First-principles data

formula & symmetry & system & lab value & theory & remark & result \\
\hline
lanthanum oxide & P6/mmm, No. 191 & initialized in the P6̄2m phase & La2O3 (C-form, Ia-3): optical gap = 5.6 eV (film, onset of strong absorption, UV absorption edge) & HSE06@PBE & - & calculated minimum direct band gap 3.533 eV \\
Pt₂S₂SeTe & Cm, No. 8 & uniaxially strained by -3% along [010] & - & PBE+D3(BJ) & - & average DOS within approximately ±0.4 eV of the Fermi level 0.253 states/eV per atom; E_strain 7.300 meV atom⁻¹; uniaxial stress (tension positive) -3.848 GPa \\
ZrSiC₂ & P3m1, No. 156 & - & - & SevenNet-l3i5 (machine-learned potential) & - & cell volume per atom 13.4 Å3/atom \\
CuZnO2 & P-4m2 & - & - & PBE+U & - & magnetic moment 0.25 μ_B/atom \\
In4S5Se & C2 & -0.5% uniaxial strain along [100] & - & DFT (LDA) & - & lowest zone-center optical phonon frequency (negative if imaginary) 58.90 cm^-1 \\
LuS2 & P4/nmm & - & - & DFT (PBEsol) & - & average DOS within approximately ±0.2 eV of the Fermi level 0.139 states/eV per atom \\
Mo₂SbS₂ & P2₁/m, No. 11 & biaxial ε_∥ = -3%, (001) plane & - & RPBE & - & average DOS within approximately ±0.2 eV of the Fermi level 0.335 states/eV per atom \\
zinc-blende silicon carbide & - & (001) biaxial strain, ε_∥ = -3%, ε_⊥ = 0 & - & PBE+D3 & - & lowest zone-center optical phonon frequency (negative if imaginary) 835.3 cm^-1 \\
PtAuCu₂Zn₄ & Pmmm, No. 47 & - & - & TPSS & doubtful: it includes the strain energy of another functional's geometry & formation energy per atom -0.24 eV/atom \\
silver orthoborate & R32, No. 155 & uniaxially strained by -1.2% along [0001] & - & DFT (r2SCAN) & doubtful: the average over energy may be far from the value at the Fermi level itself, and can even change the other way & average DOS within approximately ±0.2 eV of the Fermi level 0.199 states/eV per atom \\
CrNbN₂ & P6̄m2, No. 187 & ferromagnetic (101̄1) planes stacked antiferromagnetically & - & DFT (PBE) & - & magnetic moment 0.00 μ_B/atom \\
BaPbSn2O6 & P4/mmm & - & - & LDA+U & - & cell volume per atom 13.5 Å3/atom \\